Computed values

| compound | symmetry | system | method | remark | result |
|---|---|---|---|---|---|
| rhombohedral Mg₂Fe₃P | R-3m | ruthenium-for-iron substitution, sublattice concentration 1/12 | HISS | not the ground state | density of electronic states g(E) within roughly 0.4 eV on either side of the Fermi level 0.254 states/eV per atom; spin polarization near EF 8.93 %; net spin magnetic moment per cell 30.07 Bohr magnetons; maximum site-projected spin moment 3.031 Bohr magnetons |
| cubic Ge₅Sb₃ | Pm-3m | - | AM05 | doubtful | density of electronic states g(E) within roughly 0.4 eV on either side of the Fermi level 0.485 states/eV per atom |